Calculated properties

1. AlSc2In (space group Pmmm, no. 47), on the lattice of MgSc2In: HSE12s lowest optical phonon at the zone centre (negative if imaginary) 114.2 cm⁻¹
2. GaB2P2Sb (space group P3m1, no. 156): PET-MAD-S 1.6 (machine-learned potential) lowest optical phonon at the zone centre (negative if imaginary) 88.83 cm⁻¹, mean lattice thermal conductivity at 300 K 66.72 W/(m K), lattice thermal conductivity across the c axis at 300 K 71.82 W/(m K), lattice thermal conductivity along the c axis at 300 K 56.53 W/(m K), mean lattice thermal conductivity at 300 K with a single isotope of each element 74.09 W/(m K)
3. In3GaP3Sb (space group R3m, no. 160): DFT (PBEsol) lowest optical phonon at the zone centre (negative if imaginary) 37.56 cm⁻¹
4. KBiSTe (space group R3m): DFT (LDA) lowest optical phonon at the zone centre (negative if imaginary) 76.08 cm⁻¹
5. ZnNi2AuN (space group P4/mmm, no. 123): PET-OMat-S (machine-learned potential) lowest optical phonon at the zone centre (negative if imaginary) 82.35 cm⁻¹
6. NaVOCl4 (space group C2, no. 5): r2SCAN+D3(BJ) lowest optical phonon at the zone centre (negative if imaginary) 13.30 cm⁻¹, mean electronic relative permittivity 4.169, long-wavelength refractive index (mean over directions) 2.042
7. Hf5Cd (space group P4/mmm, no. 123), -1% uniaxial strain along [100]: DFT (PBEsol) lowest optical phonon at the zone centre (negative if imaginary) 50.85 cm⁻¹
8. LiVF6 (space group C2/m), -2.4% uniaxial strain along [001]: r2SCAN+D3(BJ) lowest optical phonon at the zone centre (negative if imaginary) -49.92 cm⁻¹, mean electronic relative permittivity 2.515, long-wavelength refractive index (mean over directions) 1.586